Computed values

Task: estimate the rev-vdW-DF2 result for InAl2Ga3Te3Se3 in Cm.
Answer: formation energy referenced to the Cm phases of InGa5Te3Se3 and InAl5Te3Se3 -18.31 meV/atom